According to hybrid DFT (HSE06), YGaSe$_{3}$ [Pnma, #62] has a theoretical band gap of 1.4 eV.
According to PBE0, PbBi$_{2}$S$_{4}$ [Cmcm, #63] has a theoretical band gap of 2.0 eV.
According to HSE06+D3(BJ), Al2IBr [C2/m] has a theoretical band gap of 1.1 eV.
At the DFT (r2SCAN) level, CdGa$_{4}$Bi$_{4}$Se [R3m, #160] (under 4 GPa) shows a theoretical band gap of 0.0 eV.
At the hybrid DFT (HSE06) level, LaBiIn2O6 [Pmn21] (+1% biaxial strain in the (010) plane) shows a theoretical band gap of 4.1 eV.
At the hybrid DFT (HSE06) level, ordered Mg$_{0.5}$Zn$_{0.5}$S$_{0.5}$Se$_{0.5}$ [P2/m, #10] (remark: doubtful) shows a theoretical band gap of 0.4 eV.
At the hybrid DFT (HSE06) level, GeSi5C6 [P-4m2] shows a theoretical band gap of 2.2 eV.
At the DFT-LDA level, Au$_{2}$SnSe$_{2}$Te [Cmc2$_{1}$, #36] (under 0.5 GPa) shows a theoretical band gap of 0.0 eV.
According to DFT (r2SCAN), La$_{3}$Pt$_{3}$Bi$_{4}$ [I-43d, #220] (+1% (001) biaxial strain) has a theoretical band gap of 0.0 eV.
At the hybrid DFT (HSE06) level, HfNbSe$_{3}$Te [P3m1, #156] shows a theoretical band gap of 0.0 eV.
At the hybrid DFT (HSE06) level, Ge$_{2}$ZrF$_{8}$ [C2/m, #12] ([010] axis strained uniaxially by -0.5%) shows a theoretical band gap of 5.5 eV.
According to HSE06@PBE, ordered Ga$_{0.8}$Al$_{0.2}$As [I-4, #82] (+1% (001) biaxial strain) has a theoretical band gap of 1.4 eV. In experiments on Ga0.8Al0.2As (alloy, F-43m), the band gap is 1.76 eV (film, low temperature, -400 mV bias, photocurrent onset).
According to rev-vdW-DF2, AsSe [Cmc21] (at 4.5 GPa) has a theoretical band gap of 0.0 eV. In the lab, AsSe (amorphous) at ambient pressure shows an optical gap of 1.55 eV (298 K, glass; edge at 15% transmission, 0.178 cm thick (absorption about 8 cm-1), optical transmission).
At the BEEF-vdW level, ScCoGeC [Pmc2$_{1}$, #26] shows a theoretical band gap of 0.0 eV.
According to r2SCAN+SOC, Ta$_{4}$SnC$_{2}$As [P-6m2, #187] (+2.4% (0001) biaxial strain) has a theoretical band gap of 0.0 eV.
According to AM05, FeBiTe [P2$_{1}$/c, #14] (using the FeSbTe cell parameters) has a theoretical band gap of 0.2 eV.